A nitrogen interstitial defect (N(i)) in baddeleyite (zirconia) (charge -2, spin 1/2, about C1 symmetry, nucleus: Zr with 7 O at 2.08 to 2.40 Å and 1 N at 2.12 Å, 2.12 Å from the atom with the most spin) was studied in PBEsol on HSE06 geometries (remark: this charge is never the stable one; the isotropic part lacks core polarization), where its ⁹¹Zr anisotropic hyperfine coupling constant b (A∥ = a + 2b) equals 0.15 MHz. Within DD-PBE0 on HSE06 geometries, nitrogen at the oxygen position (N(O)) in HZO (HfZrO4) (Pc) (polar orthorhombic phase, Hf and Zr in alternate (001) planes, charge +2, spin 1/2, on the O site with 2 Hf and 1 Zr at a mean 2.11 Å, about C1 symmetry, nucleus: Zr with 7 O at 2.02 to 2.45 Å, 3.25 Å from the atom with the most spin) (remark: the isotropic part lacks core polarization) is found to have a ⁹¹Zr anisotropic hyperfine coupling constant b (A∥ = a + 2b) of -2.28 MHz.